Simulation summary

Calculations on C_O accompanied by added F near the interface of an a-SiO2 layer on a-InGaZnO4 (model #2) (1.9 Å into the amorphous InGaZnO4 from interface 1) with TASK (remark: one site in one model; a metastable level in HSE06; includes a wider rearrangement of the stack; its depth differs with its charge; the same calculation in HSE06 missed its lab check) yield a (+2/+1) charge transition level above the VBM of amorphous InGaZnO4 of 1.23 eV.